DFT results

At the r²SCAN+rVV10 level, L21 MgNi₂Sn shows a bulk modulus of 134 GPa.

At the r²SCAN+rVV10 level, the orthorhombic CuNa₃Te₂(013) surface (Pnma, #62) shows a surface energy of 0.39 J/m².

At the r²SCAN+rVV10 level, Zn2SiSe4 (I-4) shows a shear modulus of 29 GPa and a Young's modulus of 74 GPa.

At the r2SCAN level, orthorhombic C₂ErW (Pnma, #62) shows a density of 12.26 g/cm³, an energy above competing phases of -1 meV/atom and a states at Fermi level of 0.28 per eV per atom.